Calculated properties

the neutral complex [CrO2(C2O4)(H2O)] in water (distorted trigonal bipyramidal, singlet, ligand bound by 2 carboxyl O; ligand, in any protonation state: oxalate) was studied in ωB97M-V/SMD//B3LYP-D4 with no outer waters, where its HOMO energy equals -10.669 eV, its LUMO energy (may be a diffuse state) equals -2.542 eV, its continuum solvation energy equals -107.6 kJ/mol and its dipole moment equals 13.35 D. Within ωB97M-V/SMD//B3LYP-D4 with no outer waters, [Pb(C6H4O2)2]²⁻ dissolved in water (distorted seesaw, singlet, ligand bound by 4 phenolic O; ligand, in any protonation state: catecholate) is found to have a HOMO energy of -6.816 eV, a LUMO energy (may be a diffuse state) of 1.009 eV, a continuum solvation energy of -740.9 kJ/mol and a dipole moment (about the center of mass) of 8.05 D. the neutral complex [WO(H3SiO4)(OH)2(H2O)2] in water (distorted octahedral, doublet, ligand bound by 1 O, protonated at O ×3; ligand, in any protonation state: silicate) was studied in ωB97M-V/SMD//B3LYP-D4 with no outer waters, where its HOMO energy equals -7.723 eV, its LUMO energy (may be a diffuse state) equals 0.515 eV, its continuum solvation energy equals -226.5 kJ/mol and its dipole moment equals 19.03 D. [WCl2(OH)3(H2O)]⁻(aq) (octahedral coordination, spin triplet) was studied in ωB97M-V/SMD//B3LYP-D4 with no outer waters, where its HOMO energy equals -7.249 eV, its LUMO energy (may be a diffuse state) equals 0.642 eV, its continuum solvation energy equals -288.7 kJ/mol and its dipole moment (about the center of mass) equals 9.00 D. [Ce(H2PO4)2(H2O)7]²⁺(aq) (tricapped trigonal prismatic, singlet, ligand bound by 2 phosphoryl O, protonated at phosphoryl O ×4; ligand, in any protonation state: phosphate) was studied in ωB97M-V/SMD//B3LYP-D4 with no outer waters, where its HOMO energy equals -11.050 eV, its LUMO energy (may be a diffuse state) equals -2.785 eV, its continuum solvation energy equals -1128.8 kJ/mol and its dipole moment (about the center of mass) equals 38.20 D. Within ωB97M-V/SMD//B3LYP-D4 with no outer waters, the neutral complex [Ge(C6H4O2)(H2O)] in water (trigonal pyramidal, singlet, ligand bound by 2 phenolic O; ligand, in any protonation state: catecholate) is found to have a HOMO energy of -8.039 eV, a LUMO energy (may be a diffuse state) of 0.856 eV, a continuum solvation energy of -65.6 kJ/mol and a dipole moment of 5.79 D. Within ωB97M-V/SMD//B3LYP-D4 with no outer waters, aqueous [Cr(C5H7O2)(OH)(H2O)3]⁺ (octahedral, quartet, ligand bound by 2 carbonyl O; ligand, in any protonation state: acetylacetonate) is found to have a HOMO energy of -9.100 eV, a LUMO energy (may be a diffuse state) of 0.149 eV, a continuum solvation energy of -291.0 kJ/mol and a dipole moment (about the center of mass) of 6.84 D. Within ωB97M-V/SMD//B3LYP-D4 with no outer waters, [GaBr2(H2O)4]+ in aqueous media (singlet state, octahedral geometry) is found to have a HOMO energy of -9.798 eV, a LUMO energy (may be a diffuse state) of 0.130 eV, a continuum solvation energy of -417.9 kJ/mol and a dipole moment (about the center of mass) of 19.93 D. Within ωB97M-V/SMD//B3LYP-D4 with no outer waters, aqueous [VF3(OH)(H2O)2]⁻ (distorted octahedral, triplet) is found to have a HOMO energy of -8.208 eV, a LUMO energy (may be a diffuse state) of 0.710 eV, a continuum solvation energy of -390.2 kJ/mol and a dipole moment (about the center of mass) of 14.59 D. the neutral complex [Cu(HO2)(H2O2)(O2)(H2O)] in water (square planar, triplet, ligand bound by 2 O and 1 OH, protonated at O ×2 and coordinated O; ligand, in any protonation state: peroxide) was studied in ωB97M-V/SMD//B3LYP-D4 with no outer waters (remark: a ligand is largely a radical, so the oxidation state is only formal), where its HOMO energy equals -8.700 eV, its LUMO energy (may be a diffuse state) equals -0.696 eV, its continuum solvation energy equals -116.5 kJ/mol and its dipole moment equals 10.75 D. Within ωB97M-V/SMD//B3LYP-D4 with no outer waters, [Sc(H3SiO4)2(H2O)4]+ in aqueous media (octahedral, singlet, ligand bound by 2 O, protonated at O ×6; ligand, in any protonation state: silicate) is found to have a HOMO energy of -10.863 eV, a LUMO energy (may be a diffuse state) of 0.275 eV, a continuum solvation energy of -526.9 kJ/mol and a dipole moment (about the center of mass) of 31.74 D. Within ωB97M-V/SMD//B3LYP-D4 with no outer waters, the neutral complex [Fe(C2H4NO2)2(H2O)2] in water (octahedral, quintet, ligand bound by 2 amine N and 2 carboxyl O; ligand, in any protonation state: glycinate) is found to have a HOMO energy of -8.101 eV, a LUMO energy (may be a diffuse state) of 0.645 eV, a continuum solvation energy of -263.3 kJ/mol and a dipole moment of 20.44 D.